According to r²SCAN+rVV10, Al<sub>3</sub>PSe<sub>2</sub>S in Cm, monoclinic has a net magnetic moment of 0.0 μB/atom.
According to r2SCAN meta-GGA, CeIrSi3 in I4mm has a net magnetic moment of 0.0 μB/atom.
At the r²SCAN+rVV10 level, the bismuth scandium telluride BiSc<sub>3</sub>Te<sub>2</sub> in Immm, orthorhombic shows a net magnetic moment of 0.0 μB/atom.
At the r2SCAN meta-GGA level, the dysprosium osmium silicide Dy<sub>3</sub>OsSi<sub>3</sub> in C2/m, monoclinic (remark: 4f moments left out; the magnetic order is undecided) shows a net magnetic moment of 0.1 μB/atom.
According to r²SCAN+U, the iron molybdenum oxide Fe<sub>2</sub>Mo<sub>3</sub>O<sub>8</sub> in P6<sub>3</sub>mc, hexagonal has a net magnetic moment of 0.0 μB/atom.
According to r2SCAN meta-GGA, the silver scandium tungsten oxide AgScW<sub>2</sub>O<sub>8</sub> in P2/c, monoclinic has a net magnetic moment of 0.0 μB/atom.
At the r²SCAN+rVV10 level, the lanthanum yttrium sulfide La<sub>5</sub>YS<sub>8</sub> in I-4, tetragonal shows a net magnetic moment of 0.0 μB/atom.
At the r²SCAN+rVV10 level, Hg<sub>4</sub>SiS<sub>6</sub> in Cc, monoclinic shows a net magnetic moment of 0.0 μB/atom.